When a Ga atom (bonded to 4 O; 3.08 Å from the defect) at an O vacancy (charge +2; the missing O was bonded to 4 Ga; nearest metals Ga at 2.1 Å, Ga at 2.3 Å, Ga at 2.4 Å, Ga at 2.7 Å and Ga at 3.1 Å) in In-Ga-O in the amorphous phase (In:Ga at. ratio 1:5) is calculated with r²SCAN (remark: not checked against measurements; a learned potential made the glass; includes a lasting rearrangement of the glass; without the cell's charged background, about 0.2 eV higher per unit of positive charge; with the core hole its sign may differ), the initial-state ΔBE(Ga 1s) vs. the Ga mean in the defect-free film is -0.22 eV and the Ga 1s binding energy shift without final-state effects, relative to the same atom in the absence of the defect is -0.01 eV.
When a Ga atom (neighbours O at 1.83, 1.84 and 1.87 Å; H at 1.53 Å; nearest metal Ga at 3.01 Å; 1.53 Å from the defect) at interstitial H (charge -1; as H on metal; nearest metals Ga at 1.5 Å, Ga at 2.6 Å, Ga at 2.6 Å, Ga at 2.7 Å and Ga at 3.4 Å) in amorphous Ga2O3 is calculated with r²SCAN (remark: not checked against measurements; a learned potential made the glass; usually not the lowest form at this charge; without the cell's charged background, about 0.2 eV higher per unit of positive charge; with the core hole its sign may differ), the initial-state ΔBE(Ga 1s) vs. the Ga mean in the defect-free film is -0.59 eV and the Ga 1s binding energy shift without final-state effects, relative to the same atom in the absence of the defect is -0.48 eV.
We ran r²SCAN on a Ga atom (bonded to 4 O; 3.59 Å from the defect) at interstitial H (charge -1; as H on metal; nearest metals Ga at 1.5 Å, Zn at 2.2 Å, Ga at 2.7 Å, Ga at 3.0 Å and Ga at 3.3 Å) in Ga-Zn-O in the amorphous phase (Ga:Zn at. ratio 5:1) (remark: not checked against measurements; a learned potential made the glass; usually not the lowest form at this charge; includes a lasting rearrangement of the glass; without the cell's charged background, about 0.2 eV higher per unit of positive charge; with the core hole its sign may differ) and found that its initial-state ΔBE(Ga 1s) vs. the Ga mean in the defect-free film is -0.37 eV and its Ga 1s binding energy shift without final-state effects, relative to the same atom in the absence of the defect is -0.08 eV.
We ran r²SCAN on a Ga atom (bonded to 4 O; to 5 O without the defect; 3.30 Å from the defect) at interstitial H (charge -1; as a hydroxyl; nearest metals Ga at 2.3 Å, Ga at 2.5 Å, In at 2.6 Å, In at 3.1 Å and In at 3.2 Å) in a-InGaZnO (In:Ga:Zn = 3:2:1) (remark: not checked against measurements; a learned potential made the glass; metals trap two of the electrons, and in HSE06 such forms are almost never as stable as charge +1; includes a lasting rearrangement of the glass; without the cell's charged background, about 0.2 eV higher per unit of positive charge; with the core hole its sign may differ) and found that its initial-state ΔBE(Ga 1s) vs. the Ga mean in the defect-free film is 0.17 eV and its Ga 1s binding energy shift without final-state effects, relative to the same atom in the absence of the defect is -0.02 eV.
When a Ga atom (bonded to 4 O; 3.98 Å from the defect) at interstitial H (charge -1; as a hydroxyl; nearest metals Ga at 2.4 Å, Ga at 2.4 Å, Ga at 2.6 Å, Ga at 2.9 Å and Ga at 3.0 Å) in Ga-Zn-O in the amorphous phase (Ga:Zn at. ratio 2:1) is calculated with r²SCAN (remark: not checked against measurements; a learned potential made the glass; metals trap two of the electrons; includes a lasting rearrangement of the glass; without the cell's charged background, about 0.2 eV higher per unit of positive charge; with the core hole its sign may differ), the initial-state ΔBE(Ga 1s) vs. the Ga mean in the defect-free film is -0.05 eV and the Ga 1s binding energy shift without final-state effects, relative to the same atom in the absence of the defect is -0.08 eV.
We ran r²SCAN on a Ga atom (bonded to 4 O; to 5 O without the defect; 3.66 Å from the defect) at an O vacancy (charge 0; the missing O was bonded to 3 Ga; nearest metals Ga at 1.4 Å, Ga at 1.7 Å, Ga at 2.0 Å, Ga at 3.3 Å and Ga at 3.7 Å) in a-InGaZnO (In:Ga:Zn = 1:4:1) (remark: not checked against measurements; a learned potential made the glass; includes a lasting rearrangement of the glass; with the core hole its sign may differ) and found that its initial-state ΔBE(Ga 1s) vs. the Ga mean in the defect-free film is 0.40 eV and its Ga 1s binding energy shift without final-state effects, relative to the same atom in the absence of the defect is 0.42 eV.
When a Ga atom (bonded to 4 O; 3.51 Å from the defect) at an O vacancy holding one H (charge +1; as H on metal; the missing O was bonded to 1 In, 1 Ga and 2 Zn; nearest metals Zn at 1.9 Å, Zn at 2.0 Å, Ga at 2.4 Å, In at 2.4 Å and Zn at 2.9 Å) in a-InGaZnO (In:Ga:Zn = 1:3:6) is calculated with r²SCAN (remark: not checked against measurements; a learned potential made the glass; without the cell's charged background, about 0.2 eV higher per unit of positive charge; with the core hole its sign may differ), the initial-state ΔBE(Ga 1s) vs. the Ga mean in the defect-free film is 0.21 eV and the Ga 1s binding energy shift without final-state effects, relative to the same atom in the absence of the defect is -0.07 eV.
We ran r²SCAN on a Ga atom (bonded to 4 O; 3.66 Å from the defect) at an O vacancy with one H 3.4 Å away (charge +1; as H on metal; the missing O was bonded to 1 In and 3 Ga; the metals nearest to the vacant site are Ga at 1.8 Å, Ga at 2.0 Å, Ga at 2.2 Å, In at 2.7 Å and Ga at 3.3 Å) in In-Ga-O in the amorphous phase (In:Ga at. ratio 1:2) (remark: not checked against measurements; a learned potential made the glass; without the cell's charged background, about 0.2 eV higher per unit of positive charge; with the core hole its sign may differ) and found that its initial-state ΔBE(Ga 1s) vs. the Ga mean in the defect-free film is 0.16 eV and its Ga 1s binding energy shift without final-state effects, relative to the same atom in the absence of the defect is 0.27 eV.
When a Ga atom (bonded to 5 O; 3.35 Å from the defect) at interstitial H (charge -1; as a hydroxyl; nearest metals In at 2.5 Å, In at 2.5 Å, In at 2.6 Å, In at 2.8 Å and Ga at 3.0 Å) in In-Ga-O in the amorphous phase (In:Ga at. ratio 1:1) is calculated with r²SCAN (remark: not checked against measurements; a learned potential made the glass; metals trap two of the electrons, and in HSE06 such forms are almost never as stable as charge +1; includes a lasting rearrangement of the glass; without the cell's charged background, about 0.2 eV higher per unit of positive charge; with the core hole its sign may differ), the initial-state ΔBE(Ga 1s) vs. the Ga mean in the defect-free film is -0.16 eV and the Ga 1s binding energy shift without final-state effects, relative to the same atom in the absence of the defect is 0.13 eV.
We ran r²SCAN on a Ga atom (neighbours O at 1.82, 1.83, 1.90 and 1.92 Å; nearest metal Zn at 2.81 Å) in amorphous Ga-Zn oxide (Ga:Zn = 1:5) (defect-free, quenched sample 5) (remark: not checked against measurements; a learned potential made the glass) and found that its initial-state ΔBE(Ga 1s) vs. the Ga mean in the defect-free film is 0.15 eV.
When a Ga atom (bonded to 4 O; 2.53 Å from the defect) at interstitial H (charge +1; as a hydroxyl; nearest metals Ga at 2.4 Å, Ga at 2.5 Å, Ga at 2.5 Å, Zn at 2.6 Å and In at 3.1 Å) in a-InGaZnO (In:Ga:Zn = 1:3:2) is calculated with r²SCAN (remark: not checked against measurements; a learned potential made the glass; without the cell's charged background, about 0.2 eV higher per unit of positive charge; with the core hole its sign may differ), the initial-state ΔBE(Ga 1s) vs. the Ga mean in the defect-free film is 0.18 eV and the Ga 1s binding energy shift without final-state effects, relative to the same atom in the absence of the defect is 0.35 eV.
We ran r²SCAN on a Ga atom (bonded to 5 O; 3.73 Å from the defect) at interstitial H (charge -1; as H on metal; nearest metals Zn at 1.6 Å, Ga at 2.9 Å, Zn at 3.0 Å, Zn at 3.2 Å and Ga at 3.4 Å) in Ga-Zn-O in the amorphous phase (Ga:Zn at. ratio 1:2) (remark: not checked against measurements; a learned potential made the glass; usually not the lowest form at this charge; without the cell's charged background, about 0.2 eV higher per unit of positive charge; with the core hole its sign may differ) and found that its initial-state ΔBE(Ga 1s) vs. the Ga mean in the defect-free film is 0.23 eV and its Ga 1s binding energy shift without final-state effects, relative to the same atom in the absence of the defect is -0.20 eV.